Simulation summary

Mn5SeTe4 (I-4m2), on the lattice of Cd5SeTe4 | MACE-MPA-0 (machine-learned potential) | bulk modulus 36 GPa
Co4GaMg3 (P4/mmm), constrained to the Mg3Rh4Ga lattice | MACE-MPA-0 (machine-learned potential) | bulk modulus 54 GPa
Al2Hf2Ir2MnNi (P-4m2) | PET-OMat-S (machine-learned potential) | bulk modulus 183 GPa
Ni10CuPd (P-6m2) | EAM (force field) | bulk modulus 150 GPa
SnTe2 (Pa-3), started as Pbca | rVV10 | bulk modulus 31 GPa
CrIrZn4 (C2/m) | DFT-PBEsol (remark: not the ground state) | bulk modulus 153 GPa
MoRh2 (I4/mmm) | DFT-PBEsol | bulk modulus 282 GPa
Si (Pm-3m) | PET-OMAD-S (machine-learned potential) | bulk modulus 99 GPa; vs measured: Si (Fd-3m): bulk modulus = 98 GPa (isothermal)
Cu3Ga2Pt3 (Pmmm) | PET-OMat-S (machine-learned potential) | bulk modulus 171 GPa
Co6CrY (P4/mmm) | DFT-PBEsol (remark: doubtful) | bulk modulus 176 GPa
LaNaO6Ti2 (P4/mmm) | SevenNet-0 (machine-learned potential) | bulk modulus 173 GPa
Ge2Mn3Sn (P6/mmm) | SevenNet-0 (machine-learned potential) | bulk modulus 110 GPa
AgAu5Pd6 (P2/m) | MACE-MPA-0 (machine-learned potential) | bulk modulus 133 GPa
Cu2Pt3Ti (Cmmm) | DFT-HSE06 | bulk modulus 212 GPa
SnSr2Te3 (P-3m1) | DFT-PBEsol | bulk modulus 39 GPa
Mg3S2Te (Immm) | PET-OMAD-S (machine-learned potential) | bulk modulus 64 GPa